{"compound": "Zr3Ti3Ge2As", "space_group": "P-62m", "system": "+2% biaxial strain in the (0001) plane", "method": "r2SCAN+D3(BJ)", "remark": "doubtful", "E(ε) − E(0) [meV per atom]": 9.736}